When Ni2 Sb2 Sr1 Zr1 in R3m is calculated with DFT (PBE), the D(E) averaged from about 0.2 eV below to about 0.2 eV above E_F is 0.227 states/eV per atom.
We ran DFT (PBEsol) on Co1 Cu1 Nb6 in Pm-3 ([001] axis strained uniaxially by +1.6%) and found that its D(E) averaged from about 0.2 eV below to about 0.2 eV above E_F is 0.960 states/eV per atom, its E_strain is 3.956 meV atom⁻¹ and its σ_uniaxial (tensile > 0) is 5.088 GPa.